DFT results

r2SCAN run on Ag2H2OFI (P2_1), Cl dopant on a F site (Cl_F), 1/4 substitution finished: lattice constant a = 4.995 angstrom, b-axis lattice constant = 7.887 angstrom, lattice constant c = 6.262 angstrom, average bond length at the dopant site (2 nearest neighbors) = 2.053 angstrom, relative variation of the volume per atom = 7.843 %
LDA run on Ir3Ni(110) surface (Pmmm), thickness t = 8.7 Å (remark: doubtful: it includes the strain energy of another functional's geometry) finished: surface formation energy = 3.18 J/m^2
HSE06 run on PbSnSSe(10-10) surface (R-3m), thickness t = 3.6 Å (remark: doubtful: it includes the strain energy of another functional's geometry) finished: surface formation energy = 0.35 J/m^2
HSE06 run on ordered In0.6Ga0.4P0.8As0.2 (Cm), neutral antisite In on the Ga sublattice (In_Ga) (site 1 of 2), supercell of 30 atoms finished: calculated largest gap near EF = 1.482 eV, calculated E_LUMO − E_HOMO = 1.482 eV
HSE06 run on MnFeCoNi(100) surface (I-4m2), thickness t = 3.5 Å finished: DOS near EF (about ±0.2 eV) = 0.159 states/eV per atom, spin polarisation of the electronic states near the Fermi level = 59.81 %, maximum site-projected spin moment = 4.224 μ_B
r2SCAN run on ordered HfSn0.5Si0.5O4 (Imm2) finished: E_f = -3.03 eV per atom
HSEsol run on WP2 (Cmc21), Zr substituting for W, 1 in 12 finished: DOS near EF (about ±0.4 eV) = 0.128 states/eV per atom
HSE06 run on Au3Ga2Al(001) surface (Pmmn), thickness t = 15.7 Å finished: DOS near EF (about ±0.2 eV) = 0.239 states/eV per atom
PET-OMAD-S (machine-learned potential) run on In2Al3GaP4As2 (C2) finished: aggregate compressional wave velocity VP = 5.416 km s⁻¹, aggregate shear-wave velocity VS = 2.933 km s⁻¹, Debye temperature from elastic constants = 343.9 K
r2SCAN run on Ga3Al3As2Sb4 (P3m1), B dopant on a Ga site (B_Ga) (site 2 of 3), 1/12 substitution finished: lattice constant a = 4.211 angstrom, lattice constant c = 20.84 angstrom, average bond length at the dopant site (4 nearest neighbors) = 2.324 angstrom, relative variation of the volume per atom = -1.897 %
HSE03+SOC run on SnGe3 (Imm2), (110) surface, 11.9 Å film, hydrogen-capped (remark: doubtful: this k-mesh is coarse for a metal) finished: VBM depth below vacuum = 4.54 eV
HSE06 run on LiLaPtSn (F-43m), Ir dopant on a Pt site (Ir_Pt), 1/8 substitution (remark: doubtful: it includes the strain energy of another functional's geometry) finished: substitution energy E_sub = 1.45 eV